Formula; Case; Theory; Remark; Shortest bond length N-Al [Å]; Longest bond length N-Al [Å]
clean AlN(10-10) surface; "surface N atom (bonded to 4 Al; 0.1 Å below the adsorbate-free surface's top heavy atom) beside intact adsorbed W(CO)6, coverage = 1.08/nm2"; r2SCAN+rVV10; "at best metastable, as a reacted form is lower; a bond of the surface opens"; 1.87; 1.98